Calculated properties

When an H atom (neighbours Zn at 1.82 Å (which has 3 O), In at 1.85 Å (4 O); nearest O at 2.33 and 2.58 Å) at an O vacancy holding one H (charge 0; as H on metal; the missing O was bonded to 2 In and 1 Ga; nearest metals In at 1.7 Å, In at 2.1 Å, Ga at 2.9 Å, Zn at 3.0 Å and Ga at 3.1 Å) in amorphous InGaZnO4 of low density (5.53 g/cm³) is calculated with HSE06 on r2SCAN geometries (remark: not checked against measurements; a learned potential made the glass; it may ionize in a larger cell; this form is never the stable one in HSE06), the isotropic hyperfine constant A_iso of ¹H is 155 MHz, the A_min(¹H) (hyperfine principal value of smallest magnitude) is 152 MHz, the A_mid(¹H) (hyperfine principal value of intermediate magnitude) is 153 MHz and the largest-magnitude principal value of the ¹H hyperfine tensor is 160 MHz. We ran LAK on r2SCAN geometries on an O atom (bonded to 4 Zn; 2.49 Å from the defect) at an O vacancy holding one H (charge -1; as H on metal; the missing O was bonded to 4 Zn; nearest metals Zn at 1.9 Å, Zn at 1.9 Å, Zn at 2.0 Å, Zn at 2.5 Å and In at 3.0 Å) in amorphous In-Zn oxide (In:Zn = 1:5) (remark: such values missed their lab check; a learned potential made the glass; it may ionize in a larger cell; metals trap two of the electrons, and in HSE06 such forms are almost never as stable as charge +1) and found that its ¹⁷O quadrupolar coupling constant C_Q is 1.60 MHz.